{"compound": "trigonal Ni₂Al₃", "space_group": "P3̄m1", "system": "vacancy-assisted molybdenum migration, substituting for Ni, as a complex with a vacant Ni site", "method": "RPBE on r2SCAN geometries", "remark": "not checked against measurements; an upper bound; activation energies built on it missed their lab check", "E_m in the (001) plane [eV]": 2.25, "upper bound on the barrier to 3D long-range migration, E_m [eV]": 2.90, "maximum saddle-point energy of the dopant-moving jumps, with the lowest dopant–vacancy pair as zero [eV]": 1.94}
{"compound": "elementary step Ru(CO)₅* ⟶ Ru(CO)₄* + CO* on RuAl(100) (Al termination) precovered with 6.2 CO/nm²", "system": "A = 1.61 nm²", "method": "harmonic transition-state theory on r2SCAN+rVV10//rev-vdW-DF2", "remark": "the same calculation in rev-vdW-DF2 missed its lab check on clean surfaces' barriers; any barrier to entering the layer is left out; may be too fast, as any rise to the separated fragments isn't counted", "log10 γ (reaction probability per gas-phase collision with the surface, no blocking by the layer, 300 °C)": 0.0}